Formula	Case	Method	Remark	Desorption energy of the etch product [eV]
chlorinated (-111)-oriented slab of monoclinic HfO2 with 9.2 × 10¹⁴ chlorine atoms per cm²	reaction HfH4* → Hf vacancy + HfH4(g) at a top Hf atom (originally bonded to 4 O and 3 Cl), simulation cell with a 1.31 nm² cross-section parallel to the surface	HSE06-D3(BJ)//r2SCAN+rVV10	not checked against measurements; includes the strain of a crowded layer; may include a rearrangement of the surface	6.23
surface site with coordination number 5 on α-AlF3(01-12)	reaction Al(NH2)2* + F* → Al vacancy + AlF(NH2)2(g) at a top Al atom (originally bonded to 5 F), simulation cell with a 1.92 nm² cross-section parallel to the surface	HSE06-D3(BJ)//r2SCAN+rVV10	not checked against measurements	5.67